DFT results

Compound  Symmetry  Theory  Mass density [g/cm³]  Energy relative to competing phases [meV atom⁻¹]  E_coh [eV atom⁻¹]  Electronic density of states at the Fermi level N(E_F) [per eV per atom]
rhombohedral NbTi3O6  R3  r2SCAN  5.15  77  6.72  0.11